three-step thermal ALD of ZrAl$_{3}$ (ZrCl$_{4}$ pulse, then Al(CH$_{3}$)$_{3}$ pulse, then H$_{2}$ pulse) on Al-terminated D023-ZrAl$_{3}$(110), doses: 10 Pa for 2 s then 100 Pa for 10 s then 100 Pa for 10 s, with 5 s purges by a mean-field microkinetic model on RPBE//rev-vdW-DF2 (worse than guessing on published processes) (remark: this model missed its lab check; saturation is unsure, as dense layers rebuild the surface; no growth of ZrAl3; that may be false, as this functional puts deposition too far uphill) => net Al GPC at 100 °C 0.00 atoms/nm², net Zr GPC at 100 °C 0.00 atoms/nm²
aqueous conversion of [TiO(C2H3O2)2(OH)2]²⁻ (distorted octahedral, singlet, ligand bound by 3 carboxyl O) to [TiO(C2H3O2)2(OH)2]²⁻ (square pyramidal, singlet, ligand bound by 2 carboxyl O), ligand, in any protonation state: acetate by ωB97M-V/SMD//B3LYP-D4 with no outer waters (remark: not checked against measurements) => standard Gibbs energy difference (products − reactants) at 25 °C 3.6 kJ mol⁻¹
Ag interstitial near the amorphous HfO$_{2}$/amorphous InGaZn$_{4}$O$_{7}$ interface, 3.7 Å into the amorphous InGaZn4O7 from interface 2, bonded to 4 O at charge +5, bonded to 3 O + 3 Zn at charge +1, Fermi level at the VBM of amorphous InGaZn4O7, against fcc Ag by HISS (remark: one site in one model; a hybrid's energy for a metal is a doubtful reference; not checked against measurements) => defect formation energy in charge state +1 -1.71 eV
gaseous OsO2Cl2, name: dichlorodioxoosmium by G0W0@ωB97X-D3(BJ)//ωB97X-D3(BJ) (remark: not checked against measurements) => binding energy of occupied level 1, counted from the highest, with levels of like energy grouped 9.9 eV, binding energy of occupied level 2, counted from the highest, with levels of like energy grouped 11.9 eV, binding energy of occupied level 3, counted from the highest, with levels of like energy grouped 12.2 eV, binding energy of occupied level 4, counted from the highest, with levels of like energy grouped 12.6 eV, binding energy of occupied level 5, counted from the highest, with levels of like energy grouped 13.4 eV, binding energy of occupied level 6, counted from the highest, with levels of like energy grouped 13.5 eV
reaction AlH3(N(CH3)3)* → AlH3* + N(CH3)3* on Al/Sc-terminated Al3Sc(111) precovered with 2.5 (MeCp) per nm², 2.03 nm² of surface per periodic cell by r2SCAN+rVV10//rev-vdW-DF2 (remark: the same calculation in rev-vdW-DF2 missed its lab check on clean surfaces' barriers; the surface itself rearranges; the layer rearranges into a higher form than its reference, and a lower one may exist; it may split as it lands; may include a further rebuilding of the surface) => energy barrier for the surface reaction from the adsorbed initial state 0.58 eV
adsorbed 5-atom Pd cluster on hydroxylated monoclinic-phase HfO$_{2}$($\bar{1}$11) carrying 2.3 terminal and 2.3 bridging OH per nm², lowest-energy isomer identified, without surface reaction by rev-vdW-DF2 (remark: the same calculation in r2SCAN+rVV10 missed its lab check; may include a change of the surface itself; a cluster changed between flat and heaped in this method) => reaction energy for cluster(N) → cluster(N−1) + isolated adatom, all adsorbed 0.39 eV
metal-insulator-metal structure with Mo(110) electrodes and an amorphous Al$_{2}$O$_{3}$ dielectric, Al atom (bonded to 5 O at 1.79 to 2.04 Å; 4.8 Å into the amorphous Al2O3 from the electrode's outer plane) in a stack by r2SCAN meta-GGA (remark: one small model of the interface; the stack has a lower, rebuilt form) => q$_{Bader}$(Al) in the ground state 2.59 e, screening charge (electrons gained) on the core-hole atom in bands within roughly 1 eV of E$_{F}$ 0.01
clean Mo(110) surface, C atom (in C5H5; bonded to H and 2 C, and to 2 Mo of the surface; one of 4 alike) of the adsorbed product of the step CoCp2 → Co(C5H5)* + C5H5*, θ = 0.89 nm⁻² by r2SCAN+rVV10 (remark: the product may have lower forms) => bond distance R(C–H) 1.08 Å, shortest C–C bond length 1.48 Å, maximum C–C bond length 1.49 Å, distance from C to the nearest surface Mo atom 2.34 Å, longest C–Mo(surf) bond length 2.52 Å, height above the topmost non-hydrogen atom of the adsorbate-free surface 2.0 Å
a single W adatom on Al(111) with Si in a quarter of its top layer by r2SCAN+rVV10 (remark: the adatom is metastable, as it's lower once it enters or rearranges the surface; the added element's arrangement is assumed) => distance to the closest Si atom at the energetically most favorable site 2.32 Å, height above the topmost atom of the clean surface at the most stable adsorption site 1.16 Å, magnitude of the Hirshfeld atomic spin population N↑ − N↓ of the adatom at the minimum-energy site 0.50 Bohr magnetons
amorphous In-Ga-Zn oxide (In:Ga:Zn = 3:1:1), In atom (bonded to 6 O; to 5 O without the defect; 3.12 Å from the defect) at an O vacancy holding two H (charge +2; as one H on metal and a hydroxyl; the missing O was bonded to 4 In; nearest metals In at 2.1 Å, In at 2.5 Å, In at 2.6 Å, In at 3.1 Å and In at 3.7 Å) by LAK on r2SCAN geometries (remark: such values missed their lab check, which had only other elements; a learned potential made the glass) => ¹¹⁵In quadrupolar coupling constant C_Q -268 MHz
O-deficient orthorhombic Pca2_1 HfO$_{2}$ with uncompensated vacancies on 3.12% of the O sites, Hf$_{32}$O$_{62}$ supercell in its lowest-energy orientation, clamped to the +2% biaxially strained (001) plane of the polar phase by GGA-PBEsol (remark: not checked against measurements) => ΔE relative to the polar Pca2_1 film -7.5 meV per formula unit
reaction Co(tmeda)Cl$_{2}$* + SiCl$_{3}$* → Co(tmeda)Cl* + SiCl$_{4}$* on Co/Si-terminated CoSi$_{2}$(110), tmeda: tetramethylethylenediamine by harmonic transition-state theory on RPBE//rev-vdW-DF2 (remark: a lower minimum lies just before the saddle; only an estimate, as no saddle converged; further bonds break past the saddle) => lg(k$_{f}$/s⁻¹) at 200 °C, site-normalised, unit coverages 11.5, lg(k$_{f}$/s⁻¹) at 300 °C, site-normalised, unit coverages 11.8, lg(k$_{f}$/s⁻¹) at 400 °C, site-normalised, unit coverages 12.0
S-site-doped 2H-MoS$_{2}$ (P63/mmc) with an atomic ratio Cl/(S + Cl) of 1.56% (5.8×10²⁰ cm⁻³), layered bulk, q = 0 dopants in a periodic supercell, cell fixed at the host r2SCAN+rVV10 lattice, dopant site m, spin-orbit coupling not included by LAK on r2SCAN+rVV10 geometries (remark: not checked against measurements; another form is close in energy, and other methods may prefer it) => change in VBM energy due to doping, with the host atom cores as reference -0.013 eV, spectral weight retained by the valence band edge 99 %, chlorine character of the valence band edge 0.2 %, valence band edge spin splitting (minority minus majority) 0.019 eV, change in CBM energy due to doping, with the host atom cores as reference -0.019 eV, unfolded weight at the conduction band edge E$_{c}$ 75 %
Al4Sb3As in P-43m, H on Sb's site, an ordered alloy by DD-RSH-CAM (remark: spin-orbit coupling matters here, and is left out) => transition level ε(2+/0) measured from the VBM 0.34 eV, transition level ε(2+/0) measured down from the CBM 1.14 eV
Dy$_{2}$O$_{3}$ in Ia$\bar{3}$, vanadium atom occupying a Dy lattice site, at the 24d position, 6 × O at ⟨d⟩ = 2.28 Å by HSE06 hybrid DFT (remark: this method missed its lab check) => highest stable charge q 2 e, lowest thermodynamically stable charge state -1 e
amorphous In-Zn-O with In:Zn = 1:3, O atom (bonded to 1 In and 3 Zn; to 1 In and 2 Zn without the defect; 2.72 Å from the defect) at an O vacancy (charge 0; the missing O was bonded to 4 Zn; nearest metals Zn at 1.2 Å, Zn at 1.5 Å, Zn at 2.6 Å, Zn at 3.0 Å and Zn at 3.0 Å) by LAK on r2SCAN geometries (remark: such values missed their lab check; a learned potential made the glass; it may ionize in a larger cell; includes a lasting rearrangement of the glass) => C_Q (e²qQ/h) of ¹⁷O 1.79 MHz
α-quartz SiO$_{2}$ in P3$_{2}$21, Sn-Zr pair (Sn$_{Si}$–Zr$_{Si}$), lowest-energy configuration for each charge state by HSE06 hybrid DFT (remark: the pair may not be bound; the supercell may bias an open shell's anisotropy; not checked against measurements) => (+1/0) charge transition level above the VBM at -1.5% hydrostatic volume change 0.464 eV, (+1/0) charge transition level above the VBM at +1.5% hydrostatic volume change 0.319 eV, ε(+1/0) − E$_{VBM}$ at -2% biaxial (001) strain 0.578 eV, ε(+1/0) − E$_{VBM}$ at +2% biaxial (001) strain 0.161 eV, ε(+1/0) − E$_{VBM}$ for the lowest-energy orientation under [100] uniaxial stress at -1% strain 0.455 eV, ε(+1/0) − E$_{VBM}$ for the lowest-energy orientation under [100] uniaxial stress at +1% strain 0.336 eV
amorphous Si3N4 with 4.3 NH2 and 4.3 NH per nm², etch step (*N)2(*NH)Si(NH2) + HF(g) + HF(g) → (*N)2SiF(NH2)···*NH2 + HF(g) (HF adding across the Si-N back bond (to *NH), with a second HF as the proton's relay), at the Si that starts bonded to N at 1.71, N at 1.71, N at 1.81 and N at 1.85 Å, 1.16 nm² cell by r2SCAN+rVV10 (remark: not checked against measurements; its edge-sharing tetrahedra may be unusually reactive; one patch of a glass that a learned potential made; one site of one small amorphous model; other bonds change too; the surface is metastable, as it has a lower form) => ΔE$_{rxn}$ with reactants and products at infinite separation -2.89 eV, reaction energy ΔE$_{r}$ (free reactants to adsorbed products, desorption excluded) -3.33 eV, energy required to desorb the volatile reaction product 0.43 eV
zircon-type ZrSiO$_{4}$, La-vacancy pair (La$_{Zr}$–Va$_{O}$), charge -1, atom: Si with 3 O at 1.67 to 1.69 Å, 1.5 Å from the defect by r2SCAN meta-GGA (remark: the vacancy's electrons may be shared out unevenly) => Si Bader charge q (ground state) 1.88 e, Bader charge difference Δq of Si (defective minus pristine crystal) -1.31 e
amorphous In-Ga-O with In:Ga = 1:1, O atom (bonded to 3 In; 3.76 Å from the defect) at interstitial H (charge -1; as a hydroxyl; nearest metals Ga at 2.3 Å, Ga at 2.6 Å, In at 2.6 Å, Ga at 2.6 Å and In at 2.7 Å) by r2SCAN meta-GGA (remark: such values missed their lab check; a learned potential made the glass; metals trap two of the electrons, and in HSE06 such forms are almost never as stable as charge +1; includes a lasting rearrangement of the glass) => C_Q (e²qQ/h) of ¹⁷O 4.89 MHz, quadrupolar asymmetry parameter η$_{Q}$ 0.10
a-InGaZnO$_{4}$, initially bare, after adding HCl at 6.0 nm⁻², recoil ejection of ZnCl from the surface, ZnCl kicked collectively along the outward normal, 1 Zn–O + 2 Zn–Cl bonds to the surface, Zn depth 1.76 Å below the top atom, cell area 1.16 nm², 0 K by PBEsol on r2SCAN geometries (remark: not checked against measurements; a learned potential made the glass) => ΔE for removal of neutral ZnCl to infinity (all atoms frozen) 6.15 eV
gas-phase reaction Ti(OH)(OMe)3 → Ti(OMe)3 + OH by PBE0-D3(BJ) (remark: not checked against measurements) => molar reaction entropy Δ_rS_m at 298 K and 1 bar 155 J/(mol K)
the gas-phase dissociative ionization e⁻ + WCl5(py) → WCl4(py) + Cl⁺ + 2 e⁻, py: pyridine by PBE0-D3(BJ)//ωB97X-D3(BJ) (remark: not checked against measurements) => thermochemical threshold E$_{th}$(0 K) 15.75 eV
amorphous phase of As$_{2}$Se$_{3}$, reaction As-Se + HF → As-F + H-Se of one molecule with one As-Se bond, at the saddle point for breaking a typical 2.41 Å bond between the As under attack (3 Se neighbors) and the leaving Se (2 As neighbors, bond angle 94°) by r2SCAN+rVV10 (remark: a learned potential made the glass; the highest of 2 saddles) => Bader charge on the attacked As atom 0.91 e, Bader effective charge of the departing Se atom -0.09 e, atoms-in-molecules (AIM) net charge of the molecule's fluorine -0.72 e, Bader charge on the transferred H atom -0.02 e